Computed values

Formula	Space group	Case	Functional	Remark	Result
Sn3PtSe2S6	R-3m	-	WC	-	hole eff. mass (directional harmonic avg.) 0.727 m0
CsCl-type LuAu	-	(110) surface plane, film 12.3 angstroms in thickness	GGA-PBEsol	doubtful	electronic density of states near the Fermi level (within about 0.2 eV) 0.589 states/eV per atom
potassium tellurate(IV)	P-3, No. 147	-	SCAN	-	formation energy -1.70 eV per atom
PdTeSe	C2/m, No. 12	(010) surface plane, film 4.0 angstroms in thickness	GGA-PBE	-	surface energy σ 0.35 J/m²